DFT results

Formula & Case & Functional & Remark & Result \\
\hline
*(CH$_{3}$)$_{3}$CNH$_{2}$ → *CH$_{3}$C(CH$_{2}$)(CH$_{3}$)NH$_{2}$ + *H on NH*-precovered Rh(111), 7.9 NH* nm⁻² & 1.01 nm² of surface per periodic cell & harmonic transition-state theory on optB88-vdW//rev-vdW-DF2 & the same calculation in rev-vdW-DF2 missed its lab check on clean surfaces' barriers; the layer rearranges into a higher form than its reference, and a lower one may exist; may be too fast, as any rise to the separated fragments isn't counted & log₁₀ of the forward rate constant k$_{f}$ (s⁻¹) at 200 °C -6.1; log₁₀ of the forward rate constant k$_{f}$ (s⁻¹) at 300 °C -3.1; log₁₀ of the forward rate constant k$_{f}$ (s⁻¹) at 400 °C -0.9; log10 of the reactive uptake coefficient at 300 °C, excluding site blocking by the layer -14.3 \\
the reaction Ru(cymene)(tmm)* + O* → Ru(cyclo[C(C(CH3)2)CHCHC(CH3)CHCH])(tmm)* + OH* on Ru(0001) & cymene: p-cymene, tmm: trimethylenemethane & harmonic transition-state theory on optB88-vdW//rev-vdW-DF2 & the same calculation in rev-vdW-DF2 missed its lab check on barriers; only an estimate, as no saddle converged & log10 of the forward reaction rate per site in s⁻¹ at unit coverages and 200 °C -1.4; log10 of the forward reaction rate per site in s⁻¹ at unit coverages and 300 °C 1.1; log10 of the forward reaction rate per site in s⁻¹ at unit coverages and 400 °C 2.9; log10(k$_{rev}$/s⁻¹) at 300 °C, per site at unit coverages -18.6 \\